DFT results

[r²SCAN+rVV10//rev-vdW-DF2] the reaction AlH3(N(CH3)3)* → AlH2(N(CH3)3)* + H* on Mo(110) precovered with 10.7 F per nm², 1.12 nm² cell (remark: the same calculation in rev-vdW-DF2 missed its lab check on clean surfaces' barriers; the layer has a lower arrangement that the search missed; the layer rearranges into a higher form than its reference, and a lower one may exist): apparent activation barrier, referenced to the gas-phase reactant = -3.64 eV, ETS(covered) − ETS(clean), both relative to the gas phase = 0.24 eV
[RPBE//rev-vdW-DF2] reaction CH₃OH* → CH₃O* + H* on Ru(0001) precovered with 1.3 COD per nm², 1.59 nm² cell, cod: 1,5-cyclooctadiene (remark: any barrier to entering the layer is left out): apparent activation barrier, referenced to the gas-phase reactant = 0.75 eV